{"formula": "freestanding ZrO2 membrane with (001) faces and 4 cation layers, derived from the monoclinic P21/c polymorph", "case": "H2O coverage of 2 per 27 Å² on each side", "xc": "r2SCAN+rVV10", "remark": "not checked against measurements", "spacing between cation layers 1 and 2 (counted from the surface, mean of both faces) [Å]": 2.644, "spacing between cation layers 2 and 3 (counted from the surface, mean of both faces) [Å]": 2.619}